When Si(111) with one H on each top Si atom (1.15 nm² surface cell) is calculated with HSE06//r²SCAN+rVV10, the energy of the slab's highest occupied electronic state, with the vacuum level at zero is -5.15 eV and the slab E_C relative to the vacuum level is -3.44 eV.

When the etch step (*O)2Si(CH3)2 + HCl(g) → (*O)2SiCl(CH3) + CH4(g) (HCl replacing CH3) on amorphous SiO2 functionalized with Si-CH3 at 4.1 groups per nm² (at the silicon atom that originally has 1.64 and 1.65 Å Si-O bonds and 1.84 and 1.85 Å Si-C bonds, losing the 1.84 Å bond, 1.45 nm² per cell) is calculated with r²SCAN+rVV10 (remark: one patch of a glass that a learned potential made; one site of one small amorphous model), the energy of the highest occupied state of the initial slab, referenced to vacuum is -7.25 eV, the lowest unoccupied level of the slab relative to the vacuum level before reaction is -1.11 eV and the change in outward dipole moment per cell from the initial surface to the transition state is -0.70 e Å.

We ran r²SCAN+rVV10 on an inhibitor layer of 1,2-ethanedithiol (bound by ethanedithiol + NH2* → C2H5S2* + NH3) on a-Si3N4 with 4.3 NH2/nm² and 4.3 NH/nm² (surface cell area 1.16 nm², 0.9 molecules nm⁻²) (remark: one patch of a glass that a learned potential made; the slab has a lower form; this layer may not form) and found that its top of the occupied states of the slab on the absolute (vacuum) energy scale is -4.92 eV and its lowest unoccupied eigenvalue of the slab, aligned to the vacuum level is -0.95 eV.

When hydroxylated monoclinic HfO2(001), with 7.6 bridging OH per nm², after adsorbing 0.9 HF per nm² (1.05 nm² cell) is calculated with r²SCAN+rVV10, the energy of the slab's highest occupied electronic state, with the vacuum level at zero is -6.70 eV and the slab E_C relative to the vacuum level is -2.03 eV.

We ran r²SCAN+rVV10 on monolayer MoS2, after adsorbing 1.4 H per nm² (1.40 nm² cell) and found that its energy of the slab's highest occupied electronic state, with the vacuum level at zero is -4.84 eV and its slab E_C relative to the vacuum level is -4.15 eV.

When HCl/hydroxylated m-ZrO2(-111), θ(HCl) = 1.5 nm⁻², bridging OH before adsorption 4.5 nm⁻² (1.33 nm² surface cell) is calculated with r²SCAN+rVV10 (remark: a rebuilt layer, which a real surface needn't reach), the energy of the slab's highest occupied electronic state, with the vacuum level at zero is -6.84 eV and the slab E_C relative to the vacuum level is -2.61 eV.